Calculated properties

ZrGa2-type Al2Ti (+3.6% shear strain between [010] and [100]) was studied in PBE, where its density of states N(E) averaged over approximately EF ± 0.2 eV equals 0.440 states/eV per atom, its strain energy equals 5.209 meV atom⁻¹ and its shear stress τ equals 2.918 GPa.
FeN2RbSc (P-4m2) was studied in r2SCAN (remark: not the ground state), where its density of states N(E) averaged over approximately EF ± 0.2 eV equals 0.399 states/eV per atom, its spin polarisation near the Fermi level equals -1.65 % and its highest spin magnetic moment among all atomic sites equals 3.268 μ_B.
NbSe4V (Cmmm) was studied in PBE, where its density of states N(E) averaged over approximately EF ± 0.2 eV equals 0.783 states/eV per atom, its spin polarisation near the Fermi level equals 46.37 % and its highest spin magnetic moment among all atomic sites equals 1.343 μ_B.
Within PBE, N3Nb2Ta (Immm) is found to have a density of states N(E) averaged over approximately EF ± 0.2 eV of 0.462 states/eV per atom.
Within PBE, Ag2BrCl4Hg3 (R3m) is found to have a density of states N(E) averaged over approximately EF ± 0.2 eV of 0.632 states/eV per atom.
antiperovskite CCo3Mg (Pm-3m) was studied in PBEsol (remark: doubtful), where its density of states N(E) averaged over approximately EF ± 0.2 eV equals 0.737 states/eV per atom and its spin polarisation near the Fermi level equals -52.47 %.
PdRu3Si4 (Amm2) (on the lattice of PdNi3Si4) was studied in PBEsol, where its density of states N(E) averaged over approximately EF ± 0.2 eV equals 0.658 states/eV per atom.
Within rSCAN, Ge2SiSn (R3m) (remark: doubtful) is found to have a density of states N(E) averaged over approximately EF ± 0.2 eV of 0.024 states/eV per atom.
Within LDA, BrCu2N (C2) (on the lattice of Cu2NCl) is found to have a density of states N(E) averaged over approximately EF ± 0.2 eV of 0.424 states/eV per atom and an average Fermi velocity of 4.251 10⁵ m/s.
CNTa2Ti2 (Pm) was studied in MS2, where its density of states N(E) averaged over approximately EF ± 0.2 eV equals 0.477 states/eV per atom.
Ru3Ir5 (Amm2) (+2.4% biaxial strain in the (001) plane, other dimensions held) was studied in r2SCAN (remark: doubtful: the k-mesh, or the interpolation on it, may be too coarse), where its density of states N(E) averaged over approximately EF ± 0.2 eV equals 1.036 states/eV per atom.
A 2D form of NbS4W was studied in PBE, where its density of states N(E) averaged over approximately EF ± 0.2 eV equals 0.443 states/eV per atom.
Ni2AuAlSb2 (R3m) (-2.4% biaxial strain in the (0001) plane) was studied in PBEsol, where its density of states N(E) averaged over approximately EF ± 0.2 eV equals 0.384 states/eV per atom, its strain energy equals 8.993 meV atom⁻¹ and its mean in-plane stress (negative in compression) equals -3.505 GPa.
C5MoTi2Zr2 (R3m) was studied in RPBE, where its density of states N(E) averaged over approximately EF ± 0.2 eV equals 0.253 states/eV per atom.
Within AM05, Rh3AgB4 (Pmm2) is found to have a density of states N(E) averaged over approximately EF ± 0.2 eV of 0.609 states/eV per atom.
PbTaCSn (Pmm2) was studied in PW91, where its density of states N(E) averaged over approximately EF ± 0.2 eV equals 0.343 states/eV per atom and its average Fermi velocity equals 4.865 10⁵ m/s.
Within r2SCAN+rVV10, CuNb2Ru (P4/mmm) is found to have a density of states N(E) averaged over approximately EF ± 0.2 eV of 0.744 states/eV per atom and an average Fermi velocity of 3.217 10⁵ m/s.
C3NbTiW (P3m1) was studied in SCAN, where its density of states N(E) averaged over approximately EF ± 0.2 eV equals 0.359 states/eV per atom.
Pb2NbZrO6 (P4/mmm) was studied in LDA, where its density of states N(E) averaged over approximately EF ± 0.2 eV equals 0.364 states/eV per atom.
Within PBEsol, CoMnNi3Pt3 (P-4m2) (-2.25% biaxial strain in the (001) plane) is found to have a density of states N(E) averaged over approximately EF ± 0.2 eV of 1.333 states/eV per atom and a highest spin magnetic moment among all atomic sites of 2.975 μ_B.
AgAuCu2Sn2 (I4mm) was studied in PBEsol, where its density of states N(E) averaged over approximately EF ± 0.2 eV equals 0.314 states/eV per atom.
Within r2SCAN+rVV10, MoReTe4 (P-6m2) is found to have a density of states N(E) averaged over approximately EF ± 0.2 eV of 0.604 states/eV per atom.
LiFeS2 (P-3m1) (+1.8% shear strain between [0001] and [1-100]) was studied in PBE, where its density of states N(E) averaged over approximately EF ± 0.2 eV equals 0.830 states/eV per atom, its average Fermi velocity equals 1.271 10⁵ m/s, its spin polarisation near the Fermi level equals -97.27 % and its highest spin magnetic moment among all atomic sites equals 0.946 μ_B.
Ni3Pd (P-6m2) was studied in PW91, where its density of states N(E) averaged over approximately EF ± 0.2 eV equals 2.114 states/eV per atom, its average Fermi velocity equals 1.881 10⁵ m/s, its spin polarisation near the Fermi level equals -81.51 % and its highest spin magnetic moment among all atomic sites equals 0.758 μ_B.